DFT results

## orthorhombic SmCuIn2 intermetallic (space group Cmcm), (112) slab
r2SCAN results
surface energy: 0.93 J/m²

## (111)-oriented tetragonal Si2BAs surface (space group I-42d)
r2SCAN+rVV10 results
remark: may be polar
surface energy: 1.80 J/m²

## (001)-oriented monoclinic Hf3C2O surface (space group C2/m)
r2SCAN+rVV10 results
surface energy: 2.33 J/m²

## hexagonal BaNbS3 (barium niobium sulfide) (space group P6_3/mmc), (11-20) slab
r2SCAN results
surface energy: 0.35 J/m²

## Hf3SnO8 (space group P1), (001) surface
r2SCAN results
surface energy: 1.49 J/m²

## Zr3SnO8 (space group P2), (021) surface
PBEsol results
surface energy: 1.41 J/m²

## monoclinic BaSr3Zr4Se12 (barium strontium zirconium selenide) (space group Pm), (101) slab
r2SCAN results
surface energy: 0.38 J/m²

## (100)-oriented β-Ca3Al2N4 surface
r2SCAN results
surface energy: 1.14 J/m²

## L12 FeNi3 (space group Pm-3m), (111) surface
r2SCAN results
surface energy: 2.26 J/m²

## monoclinic NdFeGe2 (neodymium iron germanide) (space group P2_1/m), (100) slab, spin-unpolarized
LDA results
surface energy: 1.29 J/m²

## (110)-oriented monoclinic Na2NdP5O15 surface (space group Cc)
r2SCAN results
remark: may be polar
surface energy: 0.88 J/m²

## (211)-oriented cubic Cu(NH3)Cl surface (space group I2_13)
r2SCAN results
surface energy: 0.14 J/m²

## (110)-oriented monoclinic CuGaTeS surface (space group Cc)
r2SCAN+rVV10 results
surface energy: 0.59 J/m²

## orthorhombic Sr2Au3As (strontium gold arsenide) (space group Imm2), (121) slab
r2SCAN results
surface energy: 0.65 J/m²

## cubic NiCr2Te4 (nickel chromium telluride) (space group Fd-3m), (210) slab
r2SCAN results
surface energy: 0.61 J/m²

## tetragonal Ti4TaN4 (titanium tantalum nitride) (space group I4/m), (001) slab
r2SCAN results
surface energy: 1.65 J/m²